First-principles data

Crystal  Symmetry  Case  Theory  Near-Fermi-level density of states (DOS, window half-width ≈ 0.4 eV) [states/eV per atom]
Sc$_{2}$Mo$_{2}$Cr$_{7}$Co  Pm  dopants far apart  AM05  1.080